Mg4TaVAs6 in Cm was studied in DFT-PBEsol, where its bulk modulus equals 49 GPa.
Within DFT-PBEsol, Zn2Ga2Sn2Bi5Sb in C2 is found to have a bulk modulus of 42 GPa.
Within DFT-PBEsol, half-Heusler LiAlGe is found to have a bulk modulus of 60 GPa.
NiSn2 in Fm-3m was studied in DFT-HSE06, where its bulk modulus equals 95 GPa.
Within PET-OMAD-S (machine-learned potential), InAl$_5$As$_4$Sb$_2$ in P3m1 is found to have a bulk modulus of 58 GPa.
CaZn$_2$Al$_2$ in P4/nmm was studied in DFT-PBEsol, where its bulk modulus equals 65 GPa.
Within PET-OMAD-S (machine-learned potential), TiTaMoRh in F-43m is found to have a bulk modulus of 207 GPa.
Within DFT-r2SCAN, LaWO$_4$ in Cmmm is found to have a bulk modulus of 174 GPa.
GeSn2Se6 in C2/m was studied in rVV10, where its bulk modulus equals 35 GPa.
Zn$_3$S$_2$Te in I$\bar{4}$m2 was studied in DFT-PBEsol, where its bulk modulus equals 68 GPa.
Na$_2$CuPS$_4$ in I$\bar{4}$ was studied in DFT-PBEsol, where its bulk modulus equals 36 GPa.
Within DFT-r2SCAN, SbScO$_3$ in R3m is found to have a bulk modulus of 88 GPa.
Within SevenNet-0 (machine-learned potential), NaCaInF$_6$ in P3 is found to have a bulk modulus of 82 GPa.
Within PET-OMAD-S (machine-learned potential), AlGaV2O8 in C2/m is found to have a bulk modulus of 107 GPa.
Within PET-OMat-S (machine-learned potential), MnPt5 in Cmmm is found to have a bulk modulus of 191 GPa.
orthorhombic InGaAl₃Sb₅ in Imm2 was studied in DFT-r2SCAN, where its bulk modulus equals 53 GPa.